Computed values

Formula & System & Method & Remark & Stable charge from the valence band maximum to the conduction band minimum of Si$_{0.25}$Ge$_{0.75}$ [e] \\
\hline
a Ge dangling bond (backed by two Ge and one Si) with added H near the interface of SiO2 on relaxed Si0.25Ge0.75(001) & 0.5 Å into the Si0.25Ge0.75 from interface 2 & HISS & one site in one model; shallow levels aren't counted; a lower structure may be missing & 0.00 \\